Calculated properties

exchange reaction HfHF₃(g) + BH₃(g) → HfH₂F₂(g) + BH₂F(g) by collision-limit rate theory on PBE0-D3(BJ)//ωB97X-D3(BJ) (remark: not checked against measurements; no saddle was found, and the real rate may be far lower; the pair may be trapped as a complex) => log10 of an upper bound on the rate constant in cm³ molecule⁻¹ s⁻¹ (100 °C, high-pressure limit) -19.6, log10 of an upper bound on the rate constant in cm³ molecule⁻¹ s⁻¹ (200 °C, high-pressure limit) -17.3, log10 of an upper bound on the rate constant in cm³ molecule⁻¹ s⁻¹ (300 °C, high-pressure limit) -15.7, log10 of an upper bound on the rate constant in cm³ molecule⁻¹ s⁻¹ (400 °C, high-pressure limit) -14.6
insertion reaction ScBr₃ + SiF₂ → Sc(SiBrF₂)Br₂ in the gas phase by collision-limit rate theory on PBE0-D3(BJ)//ωB97X-D3(BJ) (remark: the same calculation in ωB97M-V missed its lab check on rates; no saddle was found, and the real rate may be far lower; a species has a lower isomer; one step's saddle wasn't found in DFT; may be far slower at low pressure; the bond is only partly broken in the product) => log10 of an upper bound on the rate constant in cm³ molecule⁻¹ s⁻¹ (100 °C, high-pressure limit) -9.5, log10 of an upper bound on the rate constant in cm³ molecule⁻¹ s⁻¹ (200 °C, high-pressure limit) -9.5, log10 of an upper bound on the rate constant in cm³ molecule⁻¹ s⁻¹ (300 °C, high-pressure limit) -9.4, log10 of an upper bound on the rate constant in cm³ molecule⁻¹ s⁻¹ (400 °C, high-pressure limit) -9.4
exchange reaction Hf(CH₃)Cl₃(g) + Al(CH₃)₃(g) → Hf(CH₃)₂Cl₂(g) + Al(CH₃)₂Cl(g) by collision-limit rate theory on CCSD(T)//ωB97X-D3(BJ) (remark: not checked against measurements; no saddle was found, and the real rate may be far lower) => log10 of an upper bound on the rate constant in cm³ molecule⁻¹ s⁻¹ (100 °C, high-pressure limit) -12.2, log10 of an upper bound on the rate constant in cm³ molecule⁻¹ s⁻¹ (200 °C, high-pressure limit) -11.4, log10 of an upper bound on the rate constant in cm³ molecule⁻¹ s⁻¹ (300 °C, high-pressure limit) -10.9, log10 of an upper bound on the rate constant in cm³ molecule⁻¹ s⁻¹ (400 °C, high-pressure limit) -10.5
gas-phase ligand exchange Cu(P(CH3)3)Cp + AlCl3 → Cu(P(CH3)3)Cl + AlCpCl2 by collision-limit rate theory on PW6B95-D3(BJ)//ωB97X-D3(BJ) (remark: not checked against measurements; no saddle was found, and the real rate may be far lower; the pair may be trapped as a complex) => log10 of an upper bound on the rate constant in cm³ molecule⁻¹ s⁻¹ (100 °C, high-pressure limit) -9.6, log10 of an upper bound on the rate constant in cm³ molecule⁻¹ s⁻¹ (200 °C, high-pressure limit) -9.6, log10 of an upper bound on the rate constant in cm³ molecule⁻¹ s⁻¹ (300 °C, high-pressure limit) -9.6, log10 of an upper bound on the rate constant in cm³ molecule⁻¹ s⁻¹ (400 °C, high-pressure limit) -9.5
gas-phase ligand exchange via proton transfer ScBr₃ + (CH₃)₃CNH₂ → Sc((CH₃)₃CNH)Br₂ + HBr by collision-limit rate theory on PBE0-D3(BJ)//ωB97X-D3(BJ) (remark: the same calculation in ωB97M-V missed its lab check on rates; no saddle was found, and the real rate may be far lower; the pair may be trapped as a complex) => log10 of an upper bound on the rate constant in cm³ molecule⁻¹ s⁻¹ (100 °C, high-pressure limit) -22.2, log10 of an upper bound on the rate constant in cm³ molecule⁻¹ s⁻¹ (200 °C, high-pressure limit) -19.8, log10 of an upper bound on the rate constant in cm³ molecule⁻¹ s⁻¹ (300 °C, high-pressure limit) -18.2, log10 of an upper bound on the rate constant in cm³ molecule⁻¹ s⁻¹ (400 °C, high-pressure limit) -17.1
gas-phase oxidative addition NbHCp2 + SiH2Cl2 → NbH2(SiHCl2)Cp2 by collision theory for hard spheres 5 Å across (remark: not checked against measurements; no saddle was found, and the real rate may be far lower; needs a change of spin, so may be far slower; may be far slower at low pressure) => log10 of an upper bound on the rate constant in cm³ molecule⁻¹ s⁻¹ (100 °C, singlet path, high-pressure limit) -9.6, log10 of an upper bound on the rate constant in cm³ molecule⁻¹ s⁻¹ (200 °C, singlet path, high-pressure limit) -9.5, log10 of an upper bound on the rate constant in cm³ molecule⁻¹ s⁻¹ (300 °C, singlet path, high-pressure limit) -9.5, log10 of an upper bound on the rate constant in cm³ molecule⁻¹ s⁻¹ (400 °C, singlet path, high-pressure limit) -9.4
exchange reaction HfCl₄(g) + Ga(CH₃)₃(g) → Hf(CH₃)Cl₃(g) + Ga(CH₃)₂Cl(g) by collision-limit rate theory on r2SCAN-D4//ωB97X-D3(BJ) (remark: not checked against measurements; no saddle was found, and the real rate may be far lower) => log10 of an upper bound on the rate constant in cm³ molecule⁻¹ s⁻¹ (100 °C, high-pressure limit) -13.4, log10 of an upper bound on the rate constant in cm³ molecule⁻¹ s⁻¹ (200 °C, high-pressure limit) -12.3, log10 of an upper bound on the rate constant in cm³ molecule⁻¹ s⁻¹ (300 °C, high-pressure limit) -11.5, log10 of an upper bound on the rate constant in cm³ molecule⁻¹ s⁻¹ (400 °C, high-pressure limit) -11.0
homogeneous gas-phase protolytic reaction between Ni(CH₃O)Cl and CH₃OH producing Ni(CH₃O)₂ and HCl by collision-limit rate theory on r2SCAN-D4//ωB97X-D3(BJ) (remark: the same calculation in ωB97M-V missed its lab check on rates; no saddle was found, and the real rate may be far lower) => log10 of an upper bound on the rate constant in cm³ molecule⁻¹ s⁻¹ (100 °C, high-pressure limit) -19.9, log10 of an upper bound on the rate constant in cm³ molecule⁻¹ s⁻¹ (200 °C, high-pressure limit) -18.0, log10 of an upper bound on the rate constant in cm³ molecule⁻¹ s⁻¹ (300 °C, high-pressure limit) -16.7, log10 of an upper bound on the rate constant in cm³ molecule⁻¹ s⁻¹ (400 °C, high-pressure limit) -15.8
gas-phase abstraction Rh(EtCp)(chd) + Br → Rh(cyclo[C(CH2CH2)CHCHCHCH])(chd) + HBr, chd: 1,3-cyclohexadiene by collision-limit rate theory on PW6B95-D3(BJ)//ωB97X-D3(BJ) (remark: not checked against measurements; no saddle was found, and the real rate may be far lower) => log10 of an upper bound on the rate constant in cm³ molecule⁻¹ s⁻¹ (100 °C, high-pressure limit) -15.9, log10 of an upper bound on the rate constant in cm³ molecule⁻¹ s⁻¹ (200 °C, high-pressure limit) -14.1, log10 of an upper bound on the rate constant in cm³ molecule⁻¹ s⁻¹ (300 °C, high-pressure limit) -12.9, log10 of an upper bound on the rate constant in cm³ molecule⁻¹ s⁻¹ (400 °C, high-pressure limit) -12.1
ligand redistribution between BH(CH₃)₂ and BH₃ in the gas phase, giving 2 BH₂CH₃ by collision-limit rate theory on ωB97M-V//ωB97X-D3(BJ) (remark: not checked against measurements; no saddle was found, and the real rate may be far lower; the pair may be trapped as a complex) => log10 of an upper bound on the rate constant in cm³ molecule⁻¹ s⁻¹ (100 °C, high-pressure limit) -9.2, log10 of an upper bound on the rate constant in cm³ molecule⁻¹ s⁻¹ (200 °C, high-pressure limit) -9.2, log10 of an upper bound on the rate constant in cm³ molecule⁻¹ s⁻¹ (300 °C, high-pressure limit) -9.2, log10 of an upper bound on the rate constant in cm³ molecule⁻¹ s⁻¹ (400 °C, high-pressure limit) -9.1
gas-phase abstraction MoH2(EtCp)2 + O → MoH(EtCp)2 + OH by collision theory for hard spheres 5 Å across (remark: not checked against measurements; no saddle was found, and the real rate may be far lower; one step's saddle wasn't found in DFT; the pair may be trapped as a complex) => log10 of an upper bound on the rate constant in cm³ molecule⁻¹ s⁻¹ (100 °C, high-pressure limit) -9.2, log10 of an upper bound on the rate constant in cm³ molecule⁻¹ s⁻¹ (200 °C, high-pressure limit) -9.2, log10 of an upper bound on the rate constant in cm³ molecule⁻¹ s⁻¹ (300 °C, high-pressure limit) -9.2, log10 of an upper bound on the rate constant in cm³ molecule⁻¹ s⁻¹ (400 °C, high-pressure limit) -9.1
the gas-phase ligand exchange SnHCl + BH3 → SnH2 + BH2Cl by collision-limit rate theory on PBE0-D3(BJ)//ωB97X-D3(BJ) (remark: not checked against measurements; no saddle was found, and the real rate may be far lower; the pair may be trapped as a complex) => log10 of an upper bound on the rate constant in cm³ molecule⁻¹ s⁻¹ (100 °C, high-pressure limit) -14.1, log10 of an upper bound on the rate constant in cm³ molecule⁻¹ s⁻¹ (200 °C, high-pressure limit) -13.0, log10 of an upper bound on the rate constant in cm³ molecule⁻¹ s⁻¹ (300 °C, high-pressure limit) -12.3, log10 of an upper bound on the rate constant in cm³ molecule⁻¹ s⁻¹ (400 °C, high-pressure limit) -11.9
exchange reaction Hf(CH₃)₃I(g) + Al(CH₃)₃(g) → Hf(CH₃)₄(g) + Al(CH₃)₂I(g) by collision-limit rate theory on ωB97M-V//ωB97X-D3(BJ) (remark: not checked against measurements; no saddle was found, and the real rate may be far lower) => log10 of an upper bound on the rate constant in cm³ molecule⁻¹ s⁻¹ (100 °C, high-pressure limit) -14.9, log10 of an upper bound on the rate constant in cm³ molecule⁻¹ s⁻¹ (200 °C, high-pressure limit) -13.6, log10 of an upper bound on the rate constant in cm³ molecule⁻¹ s⁻¹ (300 °C, high-pressure limit) -12.8, log10 of an upper bound on the rate constant in cm³ molecule⁻¹ s⁻¹ (400 °C, high-pressure limit) -12.2
the gas-phase ligand exchange HfH3Cl + AlH3 → HfH4 + AlH2Cl by collision-limit rate theory on PBE0-D3(BJ)//ωB97X-D3(BJ) (remark: not checked against measurements; no saddle was found, and the real rate may be far lower; the pair may be trapped as a complex) => log10 of an upper bound on the rate constant in cm³ molecule⁻¹ s⁻¹ (100 °C, high-pressure limit) -18.2, log10 of an upper bound on the rate constant in cm³ molecule⁻¹ s⁻¹ (200 °C, high-pressure limit) -16.3, log10 of an upper bound on the rate constant in cm³ molecule⁻¹ s⁻¹ (300 °C, high-pressure limit) -15.1, log10 of an upper bound on the rate constant in cm³ molecule⁻¹ s⁻¹ (400 °C, high-pressure limit) -14.2
homogeneous gas-phase protolytic reaction between Hf(OH)F₃ and H₂O producing Hf(OH)₂F₂ and HF by collision-limit rate theory on r2SCAN-D4//ωB97X-D3(BJ) (remark: the same calculation in ωB97M-V missed its lab check on rates; no saddle was found, and the real rate may be far lower) => log10 of an upper bound on the rate constant in cm³ molecule⁻¹ s⁻¹ (100 °C, high-pressure limit) -16.1, log10 of an upper bound on the rate constant in cm³ molecule⁻¹ s⁻¹ (200 °C, high-pressure limit) -14.5, log10 of an upper bound on the rate constant in cm³ molecule⁻¹ s⁻¹ (300 °C, high-pressure limit) -13.5, log10 of an upper bound on the rate constant in cm³ molecule⁻¹ s⁻¹ (400 °C, high-pressure limit) -12.7